Compound & Space group & Theory & Remark & Highest zone-center phonon frequency [cm-1] \\
\hline
tetragonal Na2TeO4 & I-42m, no. 121 & LDA & without LO-TO splitting & 790 \\
Nb2TaMo3 & P4mm & PBEsol & without LO-TO splitting & 255 \\